First-principles data

Q: What does r²SCAN give for pyrochlore lutetium titanate [Fd-3m]?
A: The energy of formation is -3.60 eV per atom.

Task: estimate the GGA-PBEsol result for Sc₂Zr₃N₄ [P-3m1].
Answer: energy of formation -1.80 eV per atom